Co-Ni-Cu compound CoNiCu [Imm2], (010) facet, thickness t = 9.0 Å
functional: GGA-PBEsol
magnetization M: 0.79 Bohr magnetons per atom

L12 Ni3Mn, (111) facet, thickness t = 4.0 Å
functional: GGA-PBEsol
magnetization M: 1.37 Bohr magnetons per atom

VPBr [P3m1], freestanding sheet, 1-layer-thick film
functional: optB88-vdW
magnetization M: 0.33 Bohr magnetons per atom

A-type Eu2O3 [P-3m1], (0001) surface, 6.0 Å film
functional: GGA-PBE
magnetization M: 2.40 Bohr magnetons per atom